## tetragonal Co8Ni (I4/mmm), neutral C interstitial, 27-site supercell
SCAN+rVV10 results
DOS near E_F (about ±0.4 eV): 0.834 states/eV per atom
spin polarization near E_F: -64.83 %
total magnetization of the cell: 43.33 Bohr magnetons
max. atomic spin moment m_s: 1.906 Bohr magnetons

## tetragonal CsCu4S3 (P4/mmm)
DFT (LDA) results
DOS near E_F (about ±0.4 eV): 0.497 states/eV per atom

## orthorhombic Ir2Si (Pnma), Ni dopant on a Si site, substituted fraction x = 1/8
DFT-r2SCAN results
DOS near E_F (about ±0.4 eV): 0.552 states/eV per atom

## hexagonal CaRh6As4 (P-6m2), Sn dopant on an As site (9-fold site), substituted fraction x = 1/12
DFT-PBEsol results
DOS near E_F (about ±0.4 eV): 0.481 states/eV per atom

## Ta4W3 (R-3m), Nb substituting for Ta (next to 5 Ta and 3 W), 1 in 16
DFT-PBEsol results
DOS near E_F (about ±0.4 eV): 0.819 states/eV per atom

## La2Zn3AlGe4 (P-4m2), Cd substituting for Zn (5-fold site), 8.33% Cd
DFT-PBEsol results
DOS near E_F (about ±0.4 eV): 0.392 states/eV per atom

## trigonal Sn3Ge2S2Se8 (P-3m1), P dopant on a S site, substituted fraction x = 1/6
vdW-DF-cx results
DOS near E_F (about ±0.4 eV): 0.367 states/eV per atom

## orthorhombic Sc2Mn2PbSi (Imma)
HISS results
DOS near E_F (about ±0.4 eV): 0.282 states/eV per atom
spin polarization near E_F: -44.98 %
max. atomic spin moment m_s: 4.333 Bohr magnetons
energy of mixing ΔE_mix (reference states: ScMnPb and ScMnSi, both in space group P4/nmm): 54.05 meV atom⁻¹

## rhombohedral Mg4Ag3Ge (R-3m), neutral Mg vacancy defect (14-fold site), 32-site supercell
DFT (LDA) results
DOS near E_F (about ±0.4 eV): 0.286 states/eV per atom

## hexagonal TiNbWN3 (P-6)
DFT-r2SCAN results
DOS near E_F (about ±0.4 eV): 0.069 states/eV per atom

## hexagonal Hf5Si3 (P63/mcm), Fe dopant on a Si site, Fe doping level: 5.56%
DFT-HSE06 results
DOS near E_F (about ±0.4 eV): 0.383 states/eV per atom
spin polarization near E_F: -0.50 %
total magnetization of the cell: 2.462 Bohr magnetons
max. atomic spin moment m_s: 2.937 Bohr magnetons

## Ag4In19Pb (Cm)
DFT-PBEsol results
DOS near E_F (about ±0.4 eV): 0.419 states/eV per atom

## cubic ScZrRu2 (Fm-3m), neutral Zr vacancy defect, 32-site supercell
DFT-PBEsol results
DOS near E_F (about ±0.4 eV): 0.700 states/eV per atom

## triclinic WSe6ICl6 (P-1), P dopant on a Se site (site 3 of 3), substituted fraction x = 1/12
HISS results
DOS near E_F (about ±0.4 eV): 0.293 states/eV per atom

## B2 PdCu (Pm-3m), Pt dopant on a Cu site, Pt doping level: 12.5%
AM05 results
DOS near E_F (about ±0.4 eV): 0.820 states/eV per atom

## SnGeTe3, In substituting for Ge in a sheet, 1 in 6
DFT-r2SCAN results
remark: doubtful: the average over energy may be far from the value at the Fermi level itself, and can even change the other way
DOS near E_F (about ±0.4 eV): 0.377 states/eV per atom

## epsilon-iron, substitutional Ag, substituted fraction x = 1/36
DFT-r2SCAN results
DOS near E_F (about ±0.4 eV): 0.921 states/eV per atom
spin polarization near E_F: -69.91 %
total magnetization of the cell: 96.26 Bohr magnetons
max. atomic spin moment m_s: 2.907 Bohr magnetons

## monoclinic SnGe2Si2C (Cm)
N12 results
DOS near E_F (about ±0.4 eV): 0.170 states/eV per atom

## tetragonal Ca2Ag4ZnAl3 (P-4m2), Pb dopant on an Ag site (site 3 of 3), substituted fraction x = 1/16
DFT-r2SCAN results
DOS near E_F (about ±0.4 eV): 0.454 states/eV per atom

## rhombohedral Y4Zn3Ga (R-3m), Er dopant on an Y site (next to 1 Ga and 7 Zn), Er doping level: 25%
DFT-r2SCAN results
DOS near E_F (about ±0.4 eV): 0.954 states/eV per atom
spin polarization near E_F: -29.59 %
total magnetization of the cell: 3.008 Bohr magnetons
max. atomic spin moment m_s: 2.792 Bohr magnetons

## orthorhombic Ca4Al3Si (Pmm2), neutral Ca vacancy defect (next to 3 Al and 4 Si), 32-site supercell
DFT-r2SCAN results
DOS near E_F (about ±0.4 eV): 0.569 states/eV per atom

## tetragonal ZrRh5Si (P4/mmm), Fe dopant on a Rh site (11-fold site), substituted fraction x = 1/20
DFT-r2SCAN results
DOS near E_F (about ±0.4 eV): 0.757 states/eV per atom
spin polarization near E_F: -0.51 %
total magnetization of the cell: 3.408 Bohr magnetons
max. atomic spin moment m_s: 3.192 Bohr magnetons

## tetragonal yttrium dicarbide (I4/mmm), Mo dopant on an Y site, substituted fraction x = 1/16
MS1 results
DOS near E_F (about ±0.4 eV): 0.242 states/eV per atom

## Sc3Rh2In3 (P-62m)
DFT-PBEsol results
DOS near E_F (about ±0.4 eV): 0.624 states/eV per atom